Computed values

| Formula | Case | Theory | Remark | Result |
|---|---|---|---|---|
| aminated (001) facet of monoclinic HfO$_2$ with bridge sites occupied by NH$_2$ at 3.8 groups/nm² and OH at 3.8 groups/nm² | reaction Ru(EtCp)2 → Ru(EtCp)* + EtCp* (Ru(EtCp)2 = bis(ethylcyclopentadienyl)ruthenium), 1.06 nm² cell, gas at 10 Pa | transition-state theory on ωB97M-V//r2SCAN+rVV10 | r2SCAN+rVV10 missed its lab check on sticking probabilities; a lower path may exist; crowded by its periodic images; the slab has a lower form; with estimated vibrations | log10 of the rate constant from the adsorbed state in s⁻¹ at 250 °C -19.4 |
| bare Cu(111) slab | reaction [C8H17S]* + Ru(tmm)(CO)3 → [C8H17S]Ru(tmm)(CO)2* + CO (Ru(tmm)(CO)3 = tricarbonyl(trimethylenemethane)ruthenium) at a full inhibitor layer of 1-octanethiol (bound by OctSH → C8H17S* + ½ H2; 6.1 per nm²), less one molecule per cell,, 1.48 nm² cell, gas at 10 Pa | transition-state theory on rev-vdW-DF2//r2SCAN+rVV10 | not checked against measurements; a structure isn't fully relaxed; from a constrained structure, not a true saddle; other bonds change too; with estimated vibrations | log10 of the rate constant from the adsorbed state in s⁻¹ at 250 °C -20.2; log10 of the reactive sticking probability at 250 °C -34.0 |
| bare Ru(10$\bar{1}$0) slab | reaction MoCl5 → MoCl4* + Cl* at a full inhibitor layer of aniline (bound by aniline → C6H6N* + ½ H2; 3.3 per nm²), 0.92 nm² cell, gas at 10 Pa | transition-state theory on rev-vdW-DF2//r2SCAN+rVV10 | not checked against measurements; each molecule is taken to wait as the bound ion; its electronic state is in doubt; r2SCAN+rVV10's magnetism here may be an artefact; the adsorbed precursor is ionized, so this holds only at about one per cell; the inhibitors move aside, over an unknown barrier; with estimated vibrations | log10 of the rate constant from the adsorbed state in s⁻¹ at 400 °C 3.2 |
| bare W(110) slab | reaction Hf(MeCp)2Me2 → Hf(MeCp)Me2* + MeCp* (Hf(MeCp)2Me2 = dimethylbis(methylcyclopentadienyl)hafnium) at a full inhibitor layer of butanethiol (bound by BuSH → C4H9S* + ½ H2; 6.1 per nm²), less one molecule per cell,, 1.48 nm² cell, gas at 10 Pa | transition-state theory on rev-vdW-DF2//r2SCAN+rVV10 | not checked against measurements; from a constrained structure, not a true saddle; the inhibitors move aside, over an unknown barrier; the reference layer relaxed to a lower form; with estimated vibrations | log10 of the rate constant from the adsorbed state in s⁻¹ at 250 °C -50.1 |
| SiO$_2$(101) (α-cristobalite, OCH$_3$ coverage 4.9 nm⁻²) | reaction SiMe3(NMe2) → SiMe3* + NMe2* (opening one of the surface's Si-O bonds; SiMe3(NMe2) = (dimethylamino)trimethylsilane), 1.63 nm² cell, gas at 10 Pa | transition-state theory on HSE06-D3(BJ)//r2SCAN+rVV10 | r2SCAN+rVV10 missed its lab check on sticking probabilities; a higher saddle may lie on the way; a lower, reacted state exists; an unconfirmed saddle; from a constrained structure, not a true saddle; with estimated vibrations | log10 of the rate constant from the adsorbed state in s⁻¹ at 250 °C -22.7 |